Calculated properties

Task: estimate the r²SCAN+rVV10 result for TlO(OH) (R3m).
Answer: volumetric mass density 8.02 g/cc, decomposition energy (negative if stable) 45 meV atom⁻¹ and E_coh 3.49 eV atom⁻¹

Q: What does DFT-r2SCAN give for HfTi2Hg4 (I4mm) (remark: the magnetic order is undecided)?
A: The net magnetization is 0.00 μ_B/atom.